a 3-atom Sb cluster on bare TiN(100) (lowest form found, unreacted with the surface) was studied in RPBE (remark: the same calculation in r2SCAN+rVV10 missed its lab check; a cluster changed between flat and heaped in this method), where its −E_form per atom of the adsorbed cluster, relative to isolated adatoms (positive = stable) equals 0.36 eV, its ΔE for detaching one adatom to infinite separation on the surface equals 0.95 eV and its binding energy per atom relative to free atoms (positive = bound) equals 2.21 eV.

a cluster of 3 copper atoms on the (101) face of α-cristobalite SiO₂ bearing 4.9 silicon-bound CH₃ groups per square nanometer (lowest total energy among the structures sampled, no cluster-surface reaction) was studied in rev-vdW-DF2 (remark: the same calculation in r2SCAN+rVV10 missed its lab check), where its −E_form per atom of the adsorbed cluster, relative to isolated adatoms (positive = stable) equals 1.26 eV, its ΔE for detaching one adatom to infinite separation on the surface equals 1.34 eV, its ΔE per atom relative to bulk metal equals 2.08 eV and its binding energy per atom relative to free atoms (positive = bound) equals 1.52 eV.

Within r2SCAN+rVV10, Sb ad-cluster of 5 atoms on Si(111) with full H termination, one H to each top Si atom (lowest total energy among the structures sampled, no cluster-surface reaction) (remark: this method missed its lab check; rests on an intact structure that is metastable against reacting with the surface) is found to have a −E_form per atom of the adsorbed cluster, relative to isolated adatoms (positive = stable) of 2.06 eV, a ΔE for detaching one adatom to infinite separation on the surface of 1.50 eV, a binding energy per atom relative to free atoms (positive = bound) of 2.22 eV and a binding energy relative to separate adsorbed clusters of 3 and 2 atoms (positive if bound) of 2.47 eV.

Within rev-vdW-DF2, a 6-atom Mo cluster on a free monolayer of MoS2, with one top S in 16 missing (lowest form found, unreacted with the surface) (remark: the same calculation in r2SCAN+rVV10 missed its lab check; each separated part has a vacancy of its own) is found to have a −E_form per atom of the adsorbed cluster, relative to isolated adatoms (positive = stable) of 0.45 eV and a ΔE for detaching one adatom to infinite separation on the surface of 0.42 eV.

Within rev-vdW-DF2, a 6-atom nickel cluster supported on bare β-Si₃N₄(0001) (lowest total energy among the structures sampled, no cluster-surface reaction) (remark: the same calculation in r2SCAN+rVV10 missed its lab check; the surface is metastable, as it has a lower form) is found to have a −E_form per atom of the adsorbed cluster, relative to isolated adatoms (positive = stable) of 0.00 eV, a ΔE for detaching one adatom to infinite separation on the surface of -0.10 eV, a ΔE per atom relative to bulk metal of 0.35 eV, a binding energy relative to separate adsorbed clusters of 4 and 2 atoms (positive if bound) of -0.31 eV and a binding energy relative to separate adsorbed clusters of 3 and 3 atoms (positive if bound) of -0.33 eV.

a 4-atom Ru cluster on graphene (lowest form found, unreacted with the surface) was studied in PBEsol (remark: the same calculation in r2SCAN+rVV10 missed its lab check), where its −E_form per atom of the adsorbed cluster, relative to isolated adatoms (positive = stable) equals 1.79 eV, its ΔE for detaching one adatom to infinite separation on the surface equals 2.68 eV, its ΔE per atom relative to bulk metal equals 3.65 eV, its binding energy per atom relative to free atoms (positive = bound) equals 4.12 eV and its binding energy relative to separate adsorbed clusters of 2 and 2 atoms (positive if bound) equals 4.05 eV.

Ru cluster with 6 atoms on W(110) (lowest total energy among the structures sampled, no cluster-surface reaction) was studied in PBEsol (remark: the same calculation in r2SCAN+rVV10 missed its lab check), where its −E_form per atom of the adsorbed cluster, relative to isolated adatoms (positive = stable) equals 0.08 eV, its ΔE for detaching one adatom to infinite separation on the surface equals 0.05 eV, its ΔE per atom relative to bulk metal equals 0.15 eV, its binding energy per atom relative to free atoms (positive = bound) equals 7.61 eV, its binding energy relative to separate adsorbed clusters of 4 and 2 atoms (positive if bound) equals 0.21 eV and its binding energy relative to separate adsorbed clusters of 3 and 3 atoms (positive if bound) equals 0.18 eV.

Within PBEsol, a 6-atom Cu cluster on Mo(110), with half a layer of O in threefold hollows (2×1) (lowest form found, unreacted with the surface) (remark: the same calculation in r2SCAN+rVV10 missed its lab check; a larger cell may hold a lower, longer shape) is found to have a −E_form per atom of the adsorbed cluster, relative to isolated adatoms (positive = stable) of 0.26 eV, a ΔE for detaching one adatom to infinite separation on the surface of 0.31 eV, a ΔE per atom relative to bulk metal of 0.80 eV, a binding energy per atom relative to free atoms (positive = bound) of 3.27 eV and a binding energy relative to separate adsorbed clusters of 3 and 3 atoms (positive if bound) of -0.08 eV.

Within r2SCAN+rVV10, Rh5 cluster adsorbed on the bare theta-TaN(0001) surface with Ta termination (lowest total energy among the structures sampled, no cluster-surface reaction) (remark: this method missed its lab check; a larger cell may hold a lower, longer shape; the program warned about an electronic state; the slab's magnetism may be an artefact) is found to have a −E_form per atom of the adsorbed cluster, relative to isolated adatoms (positive = stable) of -0.03 eV, a ΔE for detaching one adatom to infinite separation on the surface of 0.00 eV, a ΔE per atom relative to bulk metal of -0.93 eV, a binding energy per atom relative to free atoms (positive = bound) of 6.72 eV and a binding energy relative to separate adsorbed clusters of 3 and 2 atoms (positive if bound) of 0.07 eV.

In cluster with 2 atoms on Ta(110) (lowest total energy among the structures sampled, no cluster-surface reaction) was studied in RPBE (remark: the same calculation in r2SCAN+rVV10 missed its lab check), where its −E_form per atom of the adsorbed cluster, relative to isolated adatoms (positive = stable) equals 0.06 eV, its ΔE for detaching one adatom to infinite separation on the surface equals 0.12 eV and its binding energy per atom relative to free atoms (positive = bound) equals 2.47 eV.

Within rev-vdW-DF2, a 6-atom Ni cluster on bare monoclinic HfO2(-111) (lowest form found, unreacted with the surface) (remark: the same calculation in r2SCAN+rVV10 missed its lab check; rests on an intact structure that is metastable against reacting with the surface) is found to have a −E_form per atom of the adsorbed cluster, relative to isolated adatoms (positive = stable) of 1.47 eV and a ΔE for detaching one adatom to infinite separation on the surface of 1.58 eV.

a supported Co_4 cluster on bare WC(0001), W-terminated (lowest total energy among the structures sampled, no cluster-surface reaction) was studied in RPBE (remark: the same calculation in r2SCAN+rVV10 missed its lab check), where its −E_form per atom of the adsorbed cluster, relative to isolated adatoms (positive = stable) equals 0.07 eV, its ΔE for detaching one adatom to infinite separation on the surface equals 0.00 eV, its ΔE per atom relative to bulk metal equals 0.31 eV, its binding energy per atom relative to free atoms (positive = bound) equals 4.04 eV and its binding energy relative to separate adsorbed clusters of 2 and 2 atoms (positive if bound) equals 0.42 eV.

Within PBEsol, a cluster of 2 iridium atoms on a (100)-oriented Si₀.₅Ge₀.₅ substrate whose (2×1) surface is passivated with one H per dimer atom (energetically lowest form found, including reactive binding to the surface) (remark: the same calculation in r2SCAN+rVV10 missed its lab check; it reacts with the surface, and a lower structure may well be missing) is found to have a −E_form per atom of the adsorbed cluster, relative to isolated adatoms (positive = stable) of 0.87 eV, a ΔE per atom relative to bulk metal of 0.89 eV and a binding energy per atom relative to free atoms (positive = bound) of 7.49 eV.

Within r2SCAN+rVV10, a 5-atom Cu cluster on bare AlN(10-10) (lowest form found, unreacted with the surface) (remark: this method missed its lab check) is found to have a −E_form per atom of the adsorbed cluster, relative to isolated adatoms (positive = stable) of 0.72 eV, a ΔE for detaching one adatom to infinite separation on the surface of 1.11 eV, a ΔE per atom relative to bulk metal of 0.92 eV, a binding energy per atom relative to free atoms (positive = bound) of 3.22 eV and a binding energy relative to separate adsorbed clusters of 3 and 2 atoms (positive if bound) of 1.04 eV.

3-atom ruthenium cluster on the (0001) surface of ruthenium (lowest total energy among the structures sampled, no cluster-surface reaction) was studied in r2SCAN+rVV10 (remark: this method missed its lab check), where its −E_form per atom of the adsorbed cluster, relative to isolated adatoms (positive = stable) equals 0.33 eV, its ΔE for detaching one adatom to infinite separation on the surface equals 0.76 eV, its ΔE per atom relative to bulk metal equals 1.08 eV and its binding energy per atom relative to free atoms (positive = bound) equals 5.59 eV.

Mo_2 on clean RuAl(110) (lowest total energy among the structures sampled, no cluster-surface reaction) was studied in r2SCAN+rVV10 (remark: this method missed its lab check; the program warned about an electronic state; the slab's magnetism may be an artefact), where its −E_form per atom of the adsorbed cluster, relative to isolated adatoms (positive = stable) equals 0.07 eV, its ΔE for detaching one adatom to infinite separation on the surface equals 0.13 eV, its ΔE per atom relative to bulk metal equals 1.40 eV and its binding energy per atom relative to free atoms (positive = bound) equals 4.58 eV.

a 2-atom In cluster on Cu(100) (lowest form found, unreacted with the surface) was studied in PBEsol (remark: the same calculation in r2SCAN+rVV10 missed its lab check), where its −E_form per atom of the adsorbed cluster, relative to isolated adatoms (positive = stable) equals 0.02 eV, its ΔE for detaching one adatom to infinite separation on the surface equals 0.04 eV and its binding energy per atom relative to free atoms (positive = bound) equals 3.15 eV.

a 4-atom Ir cluster on bare IrO2(110) (lowest form found, unreacted with the surface) was studied in PBEsol (remark: the same calculation in r2SCAN+rVV10 missed its lab check; may include a change of the surface itself; the thin slab distorts), where its −E_form per atom of the adsorbed cluster, relative to isolated adatoms (positive = stable) equals 1.84 eV, its ΔE for detaching one adatom to infinite separation on the surface equals 3.14 eV, its ΔE per atom relative to bulk metal equals 1.81 eV, its binding energy per atom relative to free atoms (positive = bound) equals 6.57 eV and its binding energy relative to separate adsorbed clusters of 2 and 2 atoms (positive if bound) equals 2.71 eV.

Within PBEsol, a 2-atom Mn cluster on monolayer h-BN (lowest form found, unreacted with the surface) (remark: the same calculation in r2SCAN+rVV10 missed its lab check) is found to have a −E_form per atom of the adsorbed cluster, relative to isolated adatoms (positive = stable) of 0.76 eV, a ΔE for detaching one adatom to infinite separation on the surface of 1.52 eV and a binding energy per atom relative to free atoms (positive = bound) of 0.84 eV.

Within RPBE, Au_6 on clean TiC(100) (lowest total energy among the structures sampled, no cluster-surface reaction) (remark: the same calculation in r2SCAN+rVV10 missed its lab check) is found to have a −E_form per atom of the adsorbed cluster, relative to isolated adatoms (positive = stable) of 0.64 eV, a ΔE for detaching one adatom to infinite separation on the surface of 0.45 eV, a ΔE per atom relative to bulk metal of 0.29 eV, a binding energy per atom relative to free atoms (positive = bound) of 2.17 eV, a binding energy relative to separate adsorbed clusters of 4 and 2 atoms (positive if bound) of 0.77 eV and a binding energy relative to separate adsorbed clusters of 3 and 3 atoms (positive if bound) of 0.12 eV.

a 6-atom Rh cluster on bare rutile TiO2(110) (lowest form found, unreacted with the surface) was studied in HSE06+D3(BJ)//r2SCAN+rVV10 (remark: the same calculation in r2SCAN+rVV10 missed its lab check; depends on the slab's thickness), where its −E_form per atom of the adsorbed cluster, relative to isolated adatoms (positive = stable) equals 0.87 eV, its binding energy per atom relative to free atoms (positive = bound) equals 3.22 eV and its binding energy relative to separate adsorbed clusters of 4 and 2 atoms (positive if bound) equals 1.33 eV.

Within r2SCAN+rVV10, Ta cluster with 4 atoms on Ir(111) (lowest total energy among the structures sampled, no cluster-surface reaction) (remark: this method missed its lab check; rests on an intact structure that is metastable against reacting with the surface) is found to have a −E_form per atom of the adsorbed cluster, relative to isolated adatoms (positive = stable) of -0.35 eV, a ΔE for detaching one adatom to infinite separation on the surface of -0.36 eV, a ΔE per atom relative to bulk metal of 0.32 eV, a binding energy per atom relative to free atoms (positive = bound) of 7.99 eV and a binding energy relative to separate adsorbed clusters of 2 and 2 atoms (positive if bound) of -0.29 eV.

a 2-atom Co cluster on bare tetragonal W2N(001), of the β-Mo2N type (lowest form found, including any reaction with the surface) was studied in r2SCAN+rVV10 (remark: this method missed its lab check; it reacts with the surface, and a lower structure may well be missing; the slab's magnetism may be an artefact; the surface is metastable, as it has a lower form), where its −E_form per atom of the adsorbed cluster, relative to isolated adatoms (positive = stable) equals -0.09 eV and its binding energy per atom relative to free atoms (positive = bound) equals 4.96 eV.

Within PBEsol, Sn_5 on clean MgO(100) (lowest total energy among the structures sampled, no cluster-surface reaction) (remark: the same calculation in r2SCAN+rVV10 missed its lab check) is found to have a −E_form per atom of the adsorbed cluster, relative to isolated adatoms (positive = stable) of 1.52 eV, a ΔE for detaching one adatom to infinite separation on the surface of 1.64 eV and a binding energy relative to separate adsorbed clusters of 3 and 2 atoms (positive if bound) of 2.03 eV.

Within PBEsol, Au_5 on single-layer WSe₂ (lowest total energy among the structures sampled, no cluster-surface reaction) (remark: the same calculation in r2SCAN+rVV10 missed its lab check) is found to have a −E_form per atom of the adsorbed cluster, relative to isolated adatoms (positive = stable) of 1.29 eV, a ΔE for detaching one adatom to infinite separation on the surface of 1.38 eV, a ΔE per atom relative to bulk metal of 1.43 eV, a binding energy per atom relative to free atoms (positive = bound) of 2.30 eV and a binding energy relative to separate adsorbed clusters of 3 and 2 atoms (positive if bound) of 1.58 eV.

Within PBEsol, Sb_3 on clean GaN(10-10) (lowest total energy among the structures sampled, no cluster-surface reaction) (remark: the same calculation in r2SCAN+rVV10 missed its lab check) is found to have a −E_form per atom of the adsorbed cluster, relative to isolated adatoms (positive = stable) of 0.79 eV, a ΔE for detaching one adatom to infinite separation on the surface of 0.64 eV and a binding energy per atom relative to free atoms (positive = bound) of 3.21 eV.

a 6-atom Pt cluster on bare β-Mo2N(001) (lowest form found, unreacted with the surface) was studied in r2SCAN+rVV10 (remark: this method missed its lab check; the slab's magnetism may be an artefact), where its −E_form per atom of the adsorbed cluster, relative to isolated adatoms (positive = stable) equals 0.02 eV, its ΔE for detaching one adatom to infinite separation on the surface equals -0.01 eV, its ΔE per atom relative to bulk metal equals -0.04 eV and its binding energy per atom relative to free atoms (positive = bound) equals 6.15 eV.

Within rev-vdW-DF2, gold cluster (n = 5) on a bare alpha-phase Al₂O₃(0001) substrate (lowest total energy among the structures sampled, no cluster-surface reaction) (remark: the same calculation in r2SCAN+rVV10 missed its lab check; the flat form isn't level) is found to have a −E_form per atom of the adsorbed cluster, relative to isolated adatoms (positive = stable) of 1.27 eV, a ΔE for detaching one adatom to infinite separation on the surface of 1.27 eV, a ΔE per atom relative to bulk metal of 1.08 eV, a binding energy per atom relative to free atoms (positive = bound) of 2.29 eV and a binding energy relative to separate adsorbed clusters of 3 and 2 atoms (positive if bound) of 0.94 eV.

Within PBEsol, Ni_2 on single-layer MoSe₂ (lowest total energy among the structures sampled, no cluster-surface reaction) (remark: the same calculation in r2SCAN+rVV10 missed its lab check; rests on an intact structure that is metastable against reacting with the surface) is found to have a −E_form per atom of the adsorbed cluster, relative to isolated adatoms (positive = stable) of -0.03 eV, a ΔE for detaching one adatom to infinite separation on the surface of -0.07 eV, a ΔE per atom relative to bulk metal of 1.90 eV and a binding energy per atom relative to free atoms (positive = bound) of 3.56 eV.

a 2-atom In cluster on bare NiSi(010), in the setting Pnma, whose b is the shortest axis (lowest total energy among the structures sampled, no cluster-surface reaction) was studied in RPBE (remark: the same calculation in r2SCAN+rVV10 missed its lab check; the thin slab distorts; the surface is metastable, as it has a lower form), where its −E_form per atom of the adsorbed cluster, relative to isolated adatoms (positive = stable) equals -0.07 eV, its ΔE for detaching one adatom to infinite separation on the surface equals -0.14 eV and its binding energy per atom relative to free atoms (positive = bound) equals 2.56 eV.

Rh cluster with 2 atoms on Ag(111) (lowest total energy among the structures sampled, no cluster-surface reaction) was studied in r2SCAN+rVV10 (remark: this method missed its lab check), where its −E_form per atom of the adsorbed cluster, relative to isolated adatoms (positive = stable) equals 0.68 eV, its ΔE for detaching one adatom to infinite separation on the surface equals 1.35 eV, its ΔE per atom relative to bulk metal equals 2.33 eV and its binding energy per atom relative to free atoms (positive = bound) equals 3.46 eV.

a 3-atom Au cluster on bare Ge(100), with buckled dimers (p(2×2)) (lowest form found, unreacted with the surface) was studied in r2SCAN+rVV10 (remark: this method missed its lab check; may include a change of the surface itself; rests on an intact structure that is metastable against reacting with the surface), where its −E_form per atom of the adsorbed cluster, relative to isolated adatoms (positive = stable) equals 0.16 eV, its ΔE for detaching one adatom to infinite separation on the surface equals 0.30 eV, its ΔE per atom relative to bulk metal equals 0.52 eV and its binding energy per atom relative to free atoms (positive = bound) equals 3.30 eV.